Computed values

Calculations on Sc₂Ir₆P (Fm-3m) with DFT (r2SCAN) yield a D_calc of 15.19 g/cc, a formation energy with respect to competing phases of 40 meV atom⁻¹, an E_coh per atom of 6.77 eV atom⁻¹ and a DOS(EF) of 0.42 per eV per atom.

With DFT (r2SCAN), we obtain for MgBe₂B₂C (I4/mmm) a D_calc of 2.26 g/cc, a formation energy with respect to competing phases of 329 meV atom⁻¹, an E_coh per atom of 4.79 eV atom⁻¹ and a DOS(EF) of 0.21 per eV per atom.

Calculations on Sr₂Au₂GaSi (P-6m2) with DFT (r2SCAN) yield a D_calc of 7.29 g/cc, a formation energy with respect to competing phases of 39 meV atom⁻¹, an E_coh per atom of 3.68 eV atom⁻¹ and a DOS(EF) of 0.64 per eV per atom.

With DFT (r2SCAN), we obtain for YF3 (Cmcm) a D_calc of 5.06 g/cc, a formation energy with respect to competing phases of 27 meV atom⁻¹ and an E_coh per atom of 6.15 eV atom⁻¹. In experiments on YF3 (Pnma), the cohesive energy is 6.14 eV per atom (heats of formation). In experiments on YF3 (orthorhombic YF3 type, Pnma), the density is 5.069 g/cm³ (X-ray density, X-ray diffraction).

Calculations on KOsCuP2 (I-4m2) with DFT (r2SCAN) yield a D_calc of 5.88 g/cc, an E_coh per atom of 4.28 eV atom⁻¹ and a DOS(EF) of 0.53 per eV per atom.

Calculations on tin monophosphide (P-3) with DFT (r2SCAN) yield a D_calc of 4.69 g/cc, a formation energy with respect to competing phases of -25 meV atom⁻¹, an E_coh per atom of 3.38 eV atom⁻¹ and a DOS(EF) of 0.02 per eV per atom. Measurements on SnP (hexagonal) find a density of 4.98 g/cm³ (298 K).

With DFT (r2SCAN), we obtain for D022 niobium trialuminide a D_calc of 4.59 g/cc, a formation energy with respect to competing phases of -79 meV atom⁻¹, an E_coh per atom of 4.79 eV atom⁻¹ and a DOS(EF) of 0.13 per eV per atom. As measured, NbAl3 (DO22, I4/mmm) has a density of 4.5 g/cm³ (approximate).

Calculations on HfMoNi₆ (P-6m2) with DFT (r2SCAN) yield a D_calc of 10.80 g/cc, a formation energy with respect to competing phases of 40 meV atom⁻¹, an E_coh per atom of 5.23 eV atom⁻¹ and a DOS(EF) of 0.62 per eV per atom.

Calculations on Li₂GeI₄ (P-3m1) with DFT (r2SCAN) yield a D_calc of 4.00 g/cc, a formation energy with respect to competing phases of 29 meV atom⁻¹ and an E_coh per atom of 2.62 eV atom⁻¹.

With r2SCAN+rVV10, we obtain for RbNbBr3Cl3 (R3) a D_calc of 3.71 g/cc, a formation energy with respect to competing phases of 15 meV atom⁻¹ and an E_coh per atom of 3.54 eV atom⁻¹.

With DFT (PBE), we obtain for LiMgPd₂Sb₂ (P-4m2) a D_calc of 6.51 g/cc, a formation energy with respect to competing phases of 22 meV atom⁻¹, an E_coh per atom of 3.23 eV atom⁻¹ and a DOS(EF) of 0.50 per eV per atom.

With DFT (r2SCAN), we obtain for DyTl₄ (Cmmm) a D_calc of 12.02 g/cc and a DOS(EF) of 0.495 per eV per atom.

With DFT (r2SCAN), we obtain for Tl₂BaMo₂O₈ (R-3m) a D_calc of 6.15 g/cc, a formation energy with respect to competing phases of 12 meV atom⁻¹ and an E_coh per atom of 5.26 eV atom⁻¹.

With r2SCAN+rVV10, we obtain for RbCl₃ (Pnnm) a D_calc of 2.61 g/cc, a formation energy with respect to competing phases of 24 meV atom⁻¹ and an E_coh per atom of 2.47 eV atom⁻¹.

Calculations on Ba₂ZnSi₃ (P-6m2) with r2SCAN+rVV10 yield a D_calc of 4.56 g/cc, a formation energy with respect to competing phases of 73 meV atom⁻¹, an E_coh per atom of 3.88 eV atom⁻¹ and a DOS(EF) of 0.49 per eV per atom.

With r2SCAN+rVV10, we obtain for molybdenum dioxydibromide (Cc) a D_calc of 4.27 g/cc, a formation energy with respect to competing phases of -33 meV atom⁻¹ and an E_coh per atom of 4.35 eV atom⁻¹.

Calculations on BaTl₂Sb (P4/mmm) with DFT (PBEsol) yield a D_calc of 8.86 g/cc and a DOS(EF) of 0.36 per eV per atom.

With r2SCAN+rVV10, we obtain for zirconium(I) chloride (R-3m) a D_calc of 4.66 g/cc, an E_coh per atom of 5.23 eV atom⁻¹ and a DOS(EF) of 0.23 per eV per atom.

With r2SCAN+rVV10, we obtain for RbFeSe₂ (I-42d) a D_calc of 4.22 g/cc, a formation energy with respect to competing phases of 89 meV atom⁻¹ and an E_coh per atom of 3.63 eV atom⁻¹.

Calculations on trisodium orthoborate (P2₁/c) with DFT (PBEsol) yield a D_calc of 2.53 g/cc.

Calculations on LiMoS₂ (P-1) with DFT (r2SCAN) yield a D_calc of 4.50 g/cc, a formation energy with respect to competing phases of 12 meV atom⁻¹ and an E_coh per atom of 4.42 eV atom⁻¹.

With r2SCAN+rVV10, we obtain for potassium orthostannate (P-1) a D_calc of 3.19 g/cc, a formation energy with respect to competing phases of -81 meV atom⁻¹ and an E_coh per atom of 3.78 eV atom⁻¹. In experiments on it, the density is 3.12 g/cm³.

With r2SCAN+rVV10, we obtain for Re₃SnAs₃P₃ (Fmm2) a D_calc of 10.17 g/cc, a formation energy with respect to competing phases of 65 meV atom⁻¹ and an E_coh per atom of 4.94 eV atom⁻¹.

Calculations on ZnBr₃Cl (Pmma) with r2SCAN+rVV10 yield a D_calc of 3.87 g/cc, a formation energy with respect to competing phases of 28 meV atom⁻¹ and an E_coh per atom of 2.17 eV atom⁻¹.